First-principles data

## Sn2AlSr (P21/m, No. 11)
r²SCAN results
real part of the relative permittivity at 633 nm: 14
imaginary relative permittivity (2nk) at 633 nm: 18

## InZnPdY (F-43m, No. 216)
r²SCAN results
real part of the relative permittivity at 633 nm: -13
imaginary relative permittivity (2nk) at 633 nm: 15

## Ga4Pd3NiSr2 (P-4m2, No. 115)
r²SCAN results
real part of the relative permittivity at 633 nm: -11
imaginary relative permittivity (2nk) at 633 nm: 12

## La4PTeS2 (P2/m)
r2SCAN+rVV10 results
real part of the relative permittivity at 633 nm: 1.3
imaginary relative permittivity (2nk) at 633 nm: 1.9

## GaAu4Mg3 (P4/mmm, No. 123)
r²SCAN results
real part of the relative permittivity at 633 nm: -32
imaginary relative permittivity (2nk) at 633 nm: 21

## Zn2SrSi2 (I4/mmm, No. 139)
r²SCAN results
real part of the relative permittivity at 633 nm: 11
imaginary relative permittivity (2nk) at 633 nm: 24

## Ti2AuGa3 (Imm2)
r²SCAN results
real part of the relative permittivity at 633 nm: 6.0
imaginary relative permittivity (2nk) at 633 nm: 19

## In4IrLa (Pmma, No. 51)
r²SCAN results
real part of the relative permittivity at 633 nm: 3.1
imaginary relative permittivity (2nk) at 633 nm: 30

## ordered MoAs0.5P0.5 (Imm2, No. 44)
r²SCAN results
real part of the relative permittivity at 633 nm: 12
imaginary relative permittivity (2nk) at 633 nm: 22

## Ta2SiC (P63/mmc, No. 194)
r²SCAN results
real part of the relative permittivity at 633 nm: 10
imaginary relative permittivity (2nk) at 633 nm: 39

## Y2MgZn6 (P-3m1)
r²SCAN results
real part of the relative permittivity at 633 nm: -10
imaginary relative permittivity (2nk) at 633 nm: 10

## CsCl-type ZnSm
r²SCAN results
real part of the relative permittivity at 633 nm: -1.5
imaginary relative permittivity (2nk) at 633 nm: 21

## Sc3Cu (Pnma)
r²SCAN results
real part of the relative permittivity at 633 nm: -2.1
imaginary relative permittivity (2nk) at 633 nm: 20

## ordered Hf0.5Ti0.5As0.5P0.5 (P-6m2, No. 187)
r²SCAN results
real part of the relative permittivity at 633 nm: 5.5
imaginary relative permittivity (2nk) at 633 nm: 19

## Ga9Ag2Ca3 (Immm, No. 71)
r²SCAN results
real part of the relative permittivity at 633 nm: -4.4
imaginary relative permittivity (2nk) at 633 nm: 36

## Zn2PdSc3 (P-3m1, No. 164)
r²SCAN results
real part of the relative permittivity at 633 nm: -1.4
imaginary relative permittivity (2nk) at 633 nm: 11